First-principles data

- β-Ga2O3 (space group C2/m), Mo on Ga's site, tetrahedral Ga site, charge +1, 2 unpaired electrons, no free-carrier scattering, 1e20 defects/cm³: HSE06 (partly with r2SCAN force constants) + T-matrix and Boltzmann transport (remark: the same calculation in r2SCAN missed its lab check on dopants that give free carriers; the defect's scattering is probably a little low; leaves out scattering by the defect's spin or reorientation; the longest shear waves are probably too slow) mean phonon-defect scattering rate at 1 THz (force-constant perturbation only) 1.6 ns⁻¹
- ZnInGaO4 (space group R3m), V on In's site, ordered model, charge +2, no free-carrier scattering, 1e20 defects/cm³: r2SCAN + T-matrix and Boltzmann transport (remark: this method missed its lab check on dopants that give free carriers; the defect's scattering is probably a little low; the change in the bonds probably reaches beyond the atoms calculated; the real, disordered material conducts heat much less well) mean phonon-defect scattering rate at 1 THz (force-constant perturbation only) 0.99 ns⁻¹, mean phonon-defect scattering rate at 1.5 THz (force-constant perturbation only) 6.6 ns⁻¹
- zinc-blende indium monoarsenide, Bi at the As position, neutral defects at 1e20 cm⁻³: HSE06 (partly with r2SCAN force constants) + T-matrix and Boltzmann transport (remark: the same calculation in r2SCAN missed its lab check) mean phonon-defect scattering rate at 0.5 THz (force-constant perturbation only) 0.014 ns⁻¹, mean phonon-defect scattering rate at 1 THz (force-constant perturbation only) 0.51 ns⁻¹, mean phonon-defect scattering rate at 1.5 THz (force-constant perturbation only) 33 ns⁻¹, mean phonon-defect scattering rate at 2 THz (force-constant perturbation only) 21 ns⁻¹
- m-zirconium(IV) oxide, C at the O position, 1×10²⁰ defects per cm³ on 3-coordinated O sites, each of charge -2, excluding phonon scattering by free carriers: r2SCAN + T-matrix and Boltzmann transport (remark: this method missed its lab check on dopants that give free carriers; the defect's scattering is probably a little low; the host's anharmonic force constants fit less well than usual) mean phonon-defect scattering rate at 1.5 THz (force-constant perturbation only) 2.6 ns⁻¹, mean phonon-defect scattering rate at 2 THz (force-constant perturbation only) 9.8 ns⁻¹, mean phonon-defect scattering rate at 3 THz (force-constant perturbation only) 81 ns⁻¹, mean phonon-defect scattering rate at 4 THz (force-constant perturbation only) 83 ns⁻¹, mean phonon-defect scattering rate at 6 THz (force-constant perturbation only) 62 ns⁻¹, mean phonon-defect scattering rate at 8 THz (force-constant perturbation only) 79 ns⁻¹
- wurtzite zinc monoxide (space group P6₃mc), Cr at the Zn position, defect conc. 1E20/cm3, q = +2, 2 unpaired e⁻, excl. free-carrier scattering: PBEsol (partly with r2SCAN force constants) + T-matrix and Boltzmann transport (remark: the same calculation in r2SCAN missed its lab check on dopants that give free carriers; the defect's scattering is probably a little low; leaves out scattering by the defect's spin or reorientation; the longest shear waves are probably too slow) mean phonon-defect scattering rate at 0.5 THz (force-constant perturbation only) 0.019 ns⁻¹, mean phonon-defect scattering rate at 1 THz (force-constant perturbation only) 0.26 ns⁻¹
- C (space group Fd-3m), La on C's site, neutral, 1 unpaired electron, 1e20 defects/cm³: r2SCAN + T-matrix and Boltzmann transport (remark: this method missed its lab check; leaves out scattering by the defect's spin or reorientation; rough, as its electronic state depends on the k-points; the force constants are rough) mean phonon-defect scattering rate at 4 THz (force-constant perturbation only) 1.0 ns⁻¹, mean phonon-defect scattering rate at 6 THz (force-constant perturbation only) 6.2 ns⁻¹, mean phonon-defect scattering rate at 8 THz (force-constant perturbation only) 27 ns⁻¹, mean phonon-defect scattering rate at 12 THz (force-constant perturbation only) 330 ns⁻¹, mean phonon-defect scattering rate at 16 THz (force-constant perturbation only) 200 ns⁻¹, mean phonon-defect scattering rate at 24 THz (force-constant perturbation only) 150 ns⁻¹
- 4H-carborundum (space group P6₃mc), Cr at an interstitial site, 4H, charge state +1, 1 unpaired electron(s), free-carrier–phonon scattering omitted, defect density 1e20 cm⁻³: HSE06 (partly with r2SCAN force constants) + T-matrix and Boltzmann transport (remark: the same calculation in r2SCAN missed its lab check on dopants that give free carriers; the defect's scattering is probably a little low; leaves out scattering by the defect's spin or reorientation) mean phonon-defect scattering rate at 2 THz (force-constant perturbation only) 0.038 ns⁻¹, mean phonon-defect scattering rate at 3 THz (force-constant perturbation only) 0.21 ns⁻¹, mean phonon-defect scattering rate at 4 THz (force-constant perturbation only) 0.73 ns⁻¹, mean phonon-defect scattering rate at 6 THz (force-constant perturbation only) 5.2 ns⁻¹, mean phonon-defect scattering rate at 8 THz (force-constant perturbation only) 60 ns⁻¹, mean phonon-defect scattering rate at 12 THz (force-constant perturbation only) 110 ns⁻¹
- rock-salt magnesium monoxide, Re at the Mg position, defects of charge -1 at 1 × 10²⁰ cm⁻³, no scattering by free electrons or holes: HSE06 (partly with r2SCAN force constants) + T-matrix and Boltzmann transport (remark: the same calculation in r2SCAN missed its lab check on dopants that give free carriers; the defect's scattering is probably a little low) mean phonon-defect scattering rate at 2 THz (force-constant perturbation only) 0.85 ns⁻¹, mean phonon-defect scattering rate at 3 THz (force-constant perturbation only) 4.9 ns⁻¹, mean phonon-defect scattering rate at 4 THz (force-constant perturbation only) 18 ns⁻¹, mean phonon-defect scattering rate at 6 THz (force-constant perturbation only) 110 ns⁻¹, mean phonon-defect scattering rate at 8 THz (force-constant perturbation only) 110 ns⁻¹, mean phonon-defect scattering rate at 12 THz (force-constant perturbation only) 150 ns⁻¹
- cubic gallium(III) antimonide, S at the Sb position, defects of charge +1 at 1 × 10²⁰ cm⁻³, no scattering by free electrons or holes: PBEsol (partly with r2SCAN force constants) + T-matrix and Boltzmann transport (remark: the same calculation in r2SCAN missed its lab check on dopants that give free carriers; the defect's scattering is probably a little low; the host's gap nearly or wholly closes in this functional) mean phonon-defect scattering rate at 0.5 THz (force-constant perturbation only) 0.011 ns⁻¹, mean phonon-defect scattering rate at 1 THz (force-constant perturbation only) 0.36 ns⁻¹, mean phonon-defect scattering rate at 1.5 THz (force-constant perturbation only) 15 ns⁻¹, mean phonon-defect scattering rate at 2 THz (force-constant perturbation only) 24 ns⁻¹, mean phonon-defect scattering rate at 3 THz (force-constant perturbation only) 46 ns⁻¹
- bixbyite diindium trioxide, Si at the O position, 1E20 defects/cm3 of charge +4, Si shifted off its lattice site (interstitial-like, adjacent vacancy), phonon scattering by carriers not included: PBEsol (partly with r2SCAN force constants) + T-matrix and Boltzmann transport (remark: the same calculation in r2SCAN missed its lab check on dopants that give free carriers; the defect's scattering is probably a little low) mean phonon-defect scattering rate at 0.5 THz (force-constant perturbation only) 1.7 ns⁻¹, mean phonon-defect scattering rate at 1 THz (force-constant perturbation only) 45 ns⁻¹, mean phonon-defect scattering rate at 1.5 THz (force-constant perturbation only) 300 ns⁻¹, mean phonon-defect scattering rate at 2 THz (force-constant perturbation only) 240 ns⁻¹, mean phonon-defect scattering rate at 3 THz (force-constant perturbation only) 200 ns⁻¹, mean phonon-defect scattering rate at 4 THz (force-constant perturbation only) 170 ns⁻¹
- wurtzite gallium mononitride, Ce at the Ga position, defects of charge +1 at 1 × 10²⁰ cm⁻³, no scattering by free electrons or holes: r2SCAN + T-matrix and Boltzmann transport (remark: this method missed its lab check on dopants that give free carriers; the defect's scattering is probably a little low) mean phonon-defect scattering rate at 1 THz (force-constant perturbation only) 0.42 ns⁻¹, mean phonon-defect scattering rate at 1.5 THz (force-constant perturbation only) 2.6 ns⁻¹, mean phonon-defect scattering rate at 2 THz (force-constant perturbation only) 12 ns⁻¹, mean phonon-defect scattering rate at 3 THz (force-constant perturbation only) 220 ns⁻¹, mean phonon-defect scattering rate at 4 THz (force-constant perturbation only) 72 ns⁻¹, mean phonon-defect scattering rate at 6 THz (force-constant perturbation only) 37 ns⁻¹
- β-trisilicon tetranitride, Bi at the Si position, 1E20 defects/cm3 of charge -1, Bi shifted off its lattice site (interstitial-like, adjacent vacancy), phonon scattering by carriers not included: PBEsol (partly with r2SCAN force constants) + T-matrix and Boltzmann transport (remark: the same calculation in r2SCAN missed its lab check on dopants that give free carriers; the defect's scattering is probably a little low; this method makes the pure crystal's conductivity far too high) mean phonon-defect scattering rate at 2 THz (force-constant perturbation only) 2.0 ns⁻¹, mean phonon-defect scattering rate at 3 THz (force-constant perturbation only) 23 ns⁻¹, mean phonon-defect scattering rate at 4 THz (force-constant perturbation only) 26 ns⁻¹, mean phonon-defect scattering rate at 6 THz (force-constant perturbation only) 170 ns⁻¹, mean phonon-defect scattering rate at 8 THz (force-constant perturbation only) 200 ns⁻¹, mean phonon-defect scattering rate at 12 THz (force-constant perturbation only) 170 ns⁻¹
- cassiterite (tin(IV) oxide), Fe at an interstitial site, defect conc. 1E20/cm3, q = +2, 4 unpaired e⁻, excl. free-carrier scattering: PBEsol (partly with r2SCAN force constants) + T-matrix and Boltzmann transport (remark: the same calculation in r2SCAN missed its lab check on dopants that give free carriers; the defect's scattering is probably a little low; leaves out scattering by the defect's spin or reorientation) mean phonon-defect scattering rate at 1.5 THz (force-constant perturbation only) 3.6 ns⁻¹, mean phonon-defect scattering rate at 2 THz (force-constant perturbation only) 16 ns⁻¹, mean phonon-defect scattering rate at 3 THz (force-constant perturbation only) 110 ns⁻¹, mean phonon-defect scattering rate at 4 THz (force-constant perturbation only) 97 ns⁻¹, mean phonon-defect scattering rate at 6 THz (force-constant perturbation only) 100 ns⁻¹, mean phonon-defect scattering rate at 8 THz (force-constant perturbation only) 170 ns⁻¹
- zinc-blende aluminum monophosphide (space group F4̄3m), Mg at an interstitial site, defects of charge +2 at 1 × 10²⁰ cm⁻³, no scattering by free electrons or holes: HSE06 (partly with r2SCAN force constants) + T-matrix and Boltzmann transport (remark: the same calculation in r2SCAN missed its lab check on dopants that give free carriers; the defect's scattering is probably a little low) mean phonon-defect scattering rate at 1 THz (force-constant perturbation only) 0.034 ns⁻¹, mean phonon-defect scattering rate at 1.5 THz (force-constant perturbation only) 0.22 ns⁻¹, mean phonon-defect scattering rate at 2 THz (force-constant perturbation only) 0.90 ns⁻¹, mean phonon-defect scattering rate at 3 THz (force-constant perturbation only) 9.3 ns⁻¹, mean phonon-defect scattering rate at 4 THz (force-constant perturbation only) 62 ns⁻¹, mean phonon-defect scattering rate at 6 THz (force-constant perturbation only) 150 ns⁻¹
- zinc-blende GeSi (space group F4̄3m), S at the Ge position, ordered structure, neutral charge state, defect concentration 1×10²⁰ cm⁻³: HSE06 (partly with r2SCAN force constants) + T-matrix and Boltzmann transport (remark: the same calculation in r2SCAN missed its lab check; rough, as its electronic state depends on the k-points; the real, disordered material conducts heat much less well; rough, as a distortion around the defect is nearly unstable; the force constants are rough) mean phonon-defect scattering rate at 0.5 THz (force-constant perturbation only) 1.5 ns⁻¹, mean phonon-defect scattering rate at 1 THz (force-constant perturbation only) 88 ns⁻¹, mean phonon-defect scattering rate at 1.5 THz (force-constant perturbation only) 440 ns⁻¹, mean phonon-defect scattering rate at 2 THz (force-constant perturbation only) 130 ns⁻¹, mean phonon-defect scattering rate at 3 THz (force-constant perturbation only) 98 ns⁻¹, mean phonon-defect scattering rate at 4 THz (force-constant perturbation only) 93 ns⁻¹